First-principles data

According to LAK ΔSCF on r2SCAN geometries, an Al atom (bonded to 1 O at 1.93 Å and 7 Ti at 2.74 to 3.10 Å; 3.1 Å from the defect's centre; in the electrode's outer plane) at a Ti vacancy (in the electrode's outer plane) in a stack of amorphous HfO2 between Ti3AlC(001) electrodes (remark: atoms' shifts narrowly missed their lab check; one small model of the interface; the stack's own moments are left out; the frozen core made Al's shifts 12% off in test molecules) has an Al 2p core-level shift (CLS) referenced to the mean binding energy within the electrode in the absence of the defect of 0.25 eV.
At the r2SCAN ΔSCF on r2SCAN+rVV10 geometries level, a surface Ni atom (bonded to 4 Si, and to Ti of the adsorbate; 0.1 Å below the adsorbate-free surface's top heavy atom) beside intact adsorbed Ti(OMe)4 on pristine NiSi(010) in the Pnma setting with b as the smallest lattice parameter (coverage 0.89 × 10¹⁴ cm⁻²) (remark: its lab check passed, but had no case like this; the thin slab distorts; the surface is metastable, as it has a lower form; partly dissociated, with a bond stretched by over 18%; its calibration, in a metal, may not carry over) shows a Ni 2p3/2 binding energy (referenced to the Fermi level, calibrated to one measured line) of 853.49 eV.
According to r2SCAN+rVV10, a freestanding (011)-oriented ZrO2 thin film 8 cation layers thick, cut from the ferroelectric orthorhombic Pca2_1 phase (polar axis: c, cell area: 38 Å², adsorbed H2O: 4 per face, H⁺ moved from positive to negative face: 1) (remark: not checked against measurements) has a cation interlayer relaxation Δd_4,5 vs. bulk (counted from the P+ surface) of 0.5 %, a cation interlayer relaxation Δd_5,6 vs. bulk (counted from the P+ surface) of -0.2 % and a cation interlayer relaxation Δd_6,7 vs. bulk (counted from the P+ surface) of 0.8 %.
At the HSE06 level, beryllium- and silicon-codoped wurtzite GaN, with 4.17% and 4.17% of cation sites occupied, respectively (zero stress, one Ga44Be2Si2N48 special quasirandom structure (SQS)) (remark: not checked against measurements) shows an ε⊥^S (static, E ⊥ c) of 9.35 and a static dielectric tensor component ε33 at fixed strain of 10.38.
According to HISS, a near-interface V_In in a pseudomorphic In0.5Ga0.5As/InP(001) heterostructure (depth 6.7 Å in InP from interface 1, 4 P nearest neighbours) (remark: one site in one model; the defect moves or rebonds away from this site; the same calculation in HSE06 missed its lab check) has an Et − Ev (+3/+1), In0.5Ga0.5As of 0.05 eV and an Et − Ev (+1/-3), In0.5Ga0.5As of 0.74 eV.
According to HSE06 on r2SCAN geometries, AlN (P63mc) with Te on 6.25% of the N sites (3.0×10²¹ cm⁻³) (periodic array of neutral dopants, at the undoped r2SCAN lattice, no spin-orbit coupling) (remark: not checked against measurements; the structure may be peculiar to so small a cell) has a theoretical mean energy of the third-lowest minority-spin impurity band in the gap (above the valence band edge) of 4.79 eV, a theoretical bottom of the third-lowest minority-spin impurity band in the gap (above the valence band edge) of 4.16 eV, a theoretical top of the third-lowest minority-spin impurity band in the gap (above the valence band edge) of 5.06 eV, a filling of the third-lowest minority-spin impurity band in the gap of 0.0 %, a share on Te of the third-lowest minority-spin impurity band in the gap of 1 % and a share on Te's neighbors of the third-lowest minority-spin impurity band in the gap of 42 %.
At the HSE06 on r2SCAN+rVV10 geometries level, Pca2₁ ZrO2 with Ca on 6.25% and Mo on 6.25% of the cation sites (stress-free, single Zr28Ca2Mo2O64 special quasirandom structure, collective polarization reversal through the nonpolar tetragonal intermediate) (remark: not checked against measurements; probably an upper bound) shows an activation barrier for ferroelectric switching of 11.4 meV per formula unit.
At the RPBE//r2SCAN+rVV10 level, the etch step (*Si)SiF3 + Br(g) → *Si• + SiBrF3(g) (Br• breaking the last Si-Si back bond; once the site has reacted with 2 F2) on Si(110) with one F on each top Si atom (A = 1.25 nm² per surface cell) (remark: not checked against measurements; without the halogen atom's spin-orbit coupling) shows a binding energy of the reactant on the surface before reaction (negative if bound) of 0.04 eV, an E_rxn, isolated reactants to isolated products of -3.97 eV and a ΔE_rxn (separated reactants → adsorbed products, before desorption) of -3.42 eV.
According to RPBE//r2SCAN+rVV10, the reaction OMe* + H* → MeOH (ligand's removal by adsorbed hydrogen; following MeOH → OMe* + H*) on Co(0001) clean surface (lateral cell area of 0.84 nm²) (remark: not checked against measurements) has an Ea,fwd, largest local-minimum-to-saddle rise of 1.43 eV, a backward barrier from the adsorbed products of 0.95 eV and an overall energy barrier including desorption (largest rise from any state to a later one) of 1.43 eV.
At the r2SCAN with HSE06 band edges level, an indium dopant on a lanthanum site (In_{La}) in rhombohedral LaAlO3 (space group R-3c) shows a zero-phonon line (ZPL) for hole capture at q = -2 of 3.54 eV, a structural relaxation energy after a defect of charge -2 captures a hole of 0.91 eV, an average phonon energy ⟨ħω⟩ for hole trapping at a defect of charge -2 of 60 meV, a Huang–Rhys factor (lower bound) for hole capture in the -2 charge state of 15.1, a crossing-point barrier for nonradiative multiphonon hole capture by the center in charge state -2 of 1.89 eV and a spectral width of the emission at T = 300 K (h⁺ capture, initial q = -2) of 0.61 eV.
At the ωB97M-V//ωB97X-D3(BJ) level, the gas-phase ligand exchange Hf(N(CH3)2)3Cp + Si2H6 → HfH(N(CH3)2)2Cp + CH3N(CH3)SiH2SiH3 (remark: not checked against measurements) shows a heat of reaction ΔH at 298 K of 43.9 kJ mol⁻¹, a Gibbs free energy of reaction at 100 °C and 1 bar of 34.6 kJ mol⁻¹, a Gibbs free energy of reaction at 200 °C and 1 bar of 32.0 kJ mol⁻¹, a Gibbs free energy of reaction at 300 °C and 1 bar of 29.4 kJ mol⁻¹ and a Gibbs free energy of reaction at 400 °C and 1 bar of 26.8 kJ mol⁻¹.
According to r2SCAN + T-matrix and Boltzmann transport, a cobalt substitutional (Co_{C}) in cubic diamond (C) (q = -2, S = 3/2, without phonon–carrier scattering, n_def = 1×10²⁰ cm⁻³) (remark: this method missed its lab check on dopants that give free carriers; leaves out scattering by the defect's spin or reorientation) has a mean phonon-defect scattering rate at 4 THz (force-constant perturbation only) of 0.20 ns⁻¹, a mean phonon-defect scattering rate at 6 THz (force-constant perturbation only) of 1.0 ns⁻¹, a mean phonon-defect scattering rate at 8 THz (force-constant perturbation only) of 3.6 ns⁻¹, a mean phonon-defect scattering rate at 12 THz (force-constant perturbation only) of 33 ns⁻¹, a mean phonon-defect scattering rate at 16 THz (force-constant perturbation only) of 210 ns⁻¹ and a mean phonon-defect scattering rate at 24 THz (force-constant perturbation only) of 100 ns⁻¹.
According to PBEsol, a phosphorus interstitial (P_{i}) in ZB GaAs (charge state -1) (remark: from a small supercell, whose images affect the defect strongly) has a 4th shortest P–As interatomic distance of 3.22 Å and a bond-stretching force constant k between P and its 4th closest As atom of 0.7 eV/Å².
At the HSE06 level, a magnesium dopant on an aluminum site paired with a magnesium dopant on an aluminum site (Mg_{Al}–Mg_{Al}) in θ-Al2O3 (space group C2/m) (charge 0, spin 1, on the Al site with 6 O at a mean 1.93 Å and the Al site with 6 O at a mean 1.93 Å, about Ci symmetry, nucleus: Mg with 6 O at 1.96 to 2.13 Å, part of the defect, 2.13 Å from the atom with the most spin, mean of 2 alike) (remark: the isotropic part lacks core polarization) shows a smallest-magnitude principal value of the ²⁵Mg hyperfine tensor of 0.65 MHz, a ²⁵Mg principal hyperfine coupling constant of intermediate magnitude of 1.11 MHz and a largest-magnitude principal value of the ²⁵Mg hyperfine tensor of 1.14 MHz.
At the HSE06 on HSE06+D3(BJ) geometries level, an O atom (bonded to 1 S at 1.51 Å and 1 Al at 1.94 Å with an angle of 146°; 0.0 Å from the defect's centre; 0.1 Å into the amorphous Al2O3 from the interface) at an O dangling bond (backed by two Al) (charge +1; 0.1 Å into the amorphous Al2O3 from the interface) in a stack of a-Al2O3 on monolayer MoS2 (remark: one small model of the interface; includes a wider rearrangement of the stack; atoms move off their sites; the defect has rebonded away from its first site) shows an IAO atomic charge of oxygen in the electronic ground state of -0.79 e.
According to rev-vdW-DF2, the band of the twist of BH2 bonded to two Si (mixed with the wag of H bonded to B and Si; one mode per cell) at the reacting site after the step B2H6(g) → BH3* + BH3(g) (at the two atoms of one dimer (bare Si and bare Si)) on Si0.25Ge0.75(001) slab with 2×1 reconstruction and H passivation of the remaining surface sites (A_cell = 2.5 nm²) (remark: the product may have lower forms) has a harmonic vibrational wavenumber ν̃ of 913 cm-1.
According to HSE06, Li on Zn's site next to Zn on Ga's site in InGaZnO4 (space group P2/m) (Ga and Zn ordered in rows, charge +1, spin 3/2, about C1 symmetry, nucleus: O with 1 Ga at 1.93 Å and 2 Zn at 2.06 to 2.08 Å, 5.87 Å from the atom with the most spin) has an oxygen-17 hyperfine interaction tensor eigenvalue closest to zero of 21.0 MHz, an oxygen-17 hyperfine interaction tensor eigenvalue with the middle absolute value of 21.3 MHz, a largest-magnitude principal value of the ¹⁷O hyperfine tensor of -94.1 MHz and a core-polarisation term of the isotropic ¹⁷O HFCC of 33.2 MHz.
At the B3LYP-D4/C-PCM level, the intermediate in the aqueous cleavage of the Si-H bond of Si(OSiH3)2(SiH3)-H (a cluster model of silicon's native oxide) by water (helped by NH3) (3 further explicit waters, etchant at 1 mol/L, associative path; at this point: adduct) shows a length of the Si–H bond to the leaving group of 1.499 Å.
At the LAK on r2SCAN geometries level, an O atom (bonded to 2 In and 2 Zn; 3.97 Å from the defect) at interstitial H (charge -1; as H on metal; nearest metals Zn at 1.6 Å, Zn at 1.7 Å, Ga at 2.5 Å, Zn at 2.5 Å and Ga at 3.0 Å) in amorphous In-Ga-Zn oxide (In:Ga:Zn = 2:1:3) (remark: such values missed their lab check; a learned potential made the glass; usually not the lowest form at this charge) shows a ¹⁷O NMR quadrupolar coupling parameter C_Q of 2.91 MHz.
At the HSE06 on r2SCAN geometries level, an O atom (bonded to 3 In and 1 Ga; to 2 In and 1 Ga without the defect; 2.87 Å from the defect) at an O vacancy holding one H (charge -1; as H on metal; the missing O was bonded to 2 In and 1 Ga; nearest metals In at 1.6 Å, Ga at 1.8 Å, In at 2.2 Å, In at 3.5 Å and In at 3.5 Å) in amorphous In-Ga oxide (In:Ga = 2:1) (remark: such values missed their lab check; a learned potential made the glass; it may ionize in a larger cell; metals trap two of the electrons, and in HSE06 such forms are almost never as stable as charge +1) shows a ¹⁷O NMR quadrupolar coupling parameter C_Q of -4.55 MHz.
According to LAK on r2SCAN geometries, H-doped InGaZnO4 (R3m, 1% of O sites, 4.9×10²⁰ cm⁻³) (layered crystal, Ga and Zn never sharing a layer, neutral dopant supercell, site bonded to 1 Ga and 3 Zn, cell not relaxed after doping (undoped r2SCAN lattice), no spin-orbit) (remark: not checked against measurements) has a scattering potential of the dopant for conduction electrons (product of cell volume and r.m.s. matrix element, wave vector change 0.50 Å⁻¹, 0.80 eV from the band edge) of 110 eV Å³.
At the B2GP-PLYP-D3(BJ)//ωB97X-D3(BJ) level, gaseous CrO2Br2 (name: dibromodioxochromium) (remark: not checked against measurements; the double hybrid and the other functionals disagree; spin-contaminated; this method's vertical and adiabatic electronic energies are in an impossible order, so at least one is poor) shows a vertical ionization energy of 11.65 eV, an AIE (cation rearranges) of 13.35 eV, a vertical electron affinity (VEA) of 1.54 eV and an adiabatic electron affinity Eea of 1.23 eV.
At the r2SCAN with half a core hole level, an O atom (of a hydroxyl; neighbours In at 2.20 Å (which has 6 O), In at 2.21 Å (6 O), In at 2.38 Å (5 O); H at 0.967 Å; 0.97 Å from the defect) at interstitial H (charge +1; as a hydroxyl; nearest metals In at 2.6 Å, In at 2.7 Å, In at 2.7 Å, In at 3.0 Å and In at 3.1 Å) in a-In–Ga–Zn–O with cation ratio In:Ga:Zn = 4:1:1 (broadening = 1 eV, energy calibrated to expt. ZnO peak) (remark: such values missed their lab check; a learned potential made the glass) shows an oxygen K-edge XAS onset (0.25 Mb cross-section threshold) of 533.70 eV, an O K-edge XAS intensity-weighted average energy (IWAE, 528–548 eV) of 539.55 eV, an O K-edge XANES peak energy (peak 1 of 2) of 535.6 eV and a photon energy of O K-edge absorption peak 2 of 2 of 540.9 eV.
At the DD-PBE0 level, interstitial O in amorphous In-Ga-Zn oxide (In:Ga:Zn = 2:1:2) (at a site where it rests at charge 0 as a peroxide ion, with O bonded to Zn at 1.94 Å, Zn at 1.95 Å, and O bonded to Ga at 1.90 Å, Zn at 2.10 Å) (remark: a learned potential made the glass; not checked against measurements, and a related check on crystals missed; a single hole may be bound too weakly; one site in one model; includes a lasting rearrangement of the glass; a lower form of another sort isn't counted) shows a trap depth Ec − Et (-/0) of 0.50 eV.